Simulation summary

Task: estimate the HSE06 result for CrIr3 [#221].
Answer: magnetization M 0.4 μB per atom

Task: estimate the PBEsol result for USTe [#129].
Answer: magnetization M 0.7 μB per atom
Measurements on USTe (PbCl2 type, Pnma) find a saturation moment per atom of 0.23 μB.

Task: estimate the r2SCAN result for MnFePt2Ni4 [#115] (2 + 2 superlattice).
Answer: magnetization M 1.3 μB per atom

Q: What does LDA give for Ti4GaCuZn6 [#10] (1 + 1 superlattice)?
A: The magnetization M is 0.3 μB per atom.

Task: estimate the PBEsol result for Ti2Co4CuRh [#123] (2 + 2 superlattice).
Answer: magnetization M 0.1 μB per atom

Q: What does LDA give for ordered Fe2In0.5Ga0.5 [#164] (2 + 2 superlattice)?
A: The magnetization M is 1.4 μB per atom.

Task: estimate the PBEsol+SOC result for CrFePt6 [#123] (1 + 1 superlattice).
Answer: magnetization M 0.9 μB per atom

Q: What does r2SCAN give for CoPtCu [#12]?
A: The magnetization M is 0.7 μB per atom.

Q: What does PBEsol give for MnFe3Co3Pt [#25] (1 + 1 superlattice)?
A: The magnetization M is 1.9 μB per atom.

Task: estimate the LDA result for MnPd4Cu3 [P4/mmm].
Answer: magnetization M 0.5 μB per atom

Task: estimate the r2SCAN result for FeCo2Ir2ZnGa2 [#99] (1 + 1 superlattice).
Answer: magnetization M 0.6 μB per atom

Task: estimate the SCAN+rVV10 result for Ni3Li [#221].
Answer: magnetization M 0.4 μB per atom

Task: estimate the PBEsol result for CoPdMnNi [#166] (4 + 4 superlattice).
Answer: magnetization M 0.8 μB per atom

Q: What does WC give for CsNiS2 [#166]?
A: The magnetization M is 0.2 μB per atom.

Q: What does TM give for TaMoMnGe [#216]?
A: The magnetization M is 0.5 μB per atom.

Task: estimate the r2SCAN+D3(BJ) result for Ca2VO3 [P-3m1] (remark: not the ground state).
Answer: magnetization M 0.5 μB per atom

Q: What does PBEsol give for FeRuAlP [#25] (2 + 2 superlattice)?
A: The magnetization M is 0.2 μB per atom.

Q: What does AM05 give for Fe2Pt3Co [#123]?
A: The magnetization M is 1.5 μB per atom.

Task: estimate the OFR2 result for MnPtNi6 [P4/mmm] (2 + 2 superlattice).
Answer: magnetization M 1.0 μB per atom

Q: What does LDA give for FeNiZn4Cd2 [#123]?
A: The magnetization M is 0.3 μB per atom.

Task: estimate the PBEsol+U result for LaAmI6 [P-6] (1 + 1 superlattice).
Answer: magnetization M 0.8 μB per atom

Q: What does optB88-vdW give for MnNiSi [#62]?
A: The magnetization M is 0.9 μB per atom.
Experiment gives it a saturation moment per atom of 0.837 μB (orthorhombic Co2P type, powder, Faraday method).

Task: estimate the MGGAC result for Fe2CuCo2NiCdGa [#25] (1 + 1 superlattice).
Answer: magnetization M 1.2 μB per atom

Task: estimate the MVS result for MgMnSe2 [#129] (2 + 2 superlattice) (remark: not the ground state).
Answer: magnetization M 1.3 μB per atom